Simulation summary

When alpha-Al2O3 (R-3c) is calculated with DFT-HSE06, the calculated E$_{gap}$ is 8.1 eV. When it is measured, the band gap is 9.0 eV (sapphire). When downeyite (SeO$_{2}$) is calculated with r2SCAN+rVV10, the total magnetic moment per atom is 0.0 μ_B/atom.